Simulation summary

Calculations on H_i in a-InGaZnO₄ (quench rate 270 K/ps) (site mean) with HSE06 (remark: a learned potential made the glass; not checked against measurements; only 14 of 32 sites gave a value; in r2SCAN it would probably ionise first at some sites; a larger cell would probably lower r2SCAN's barrier at some sites) yield a lowest single-hop barrier (charge -1, from H on metal to a hydroxyl) of 1.10 eV.
With r2SCAN, we obtain for an O vacancy holding two H in amorphous In-Ga oxide (In:Ga = 1:2) (site mean) (remark: a learned potential made the glass; not checked against measurements) a lowest single-hop barrier (charge 0, H moves among the metals) of 0.83 eV.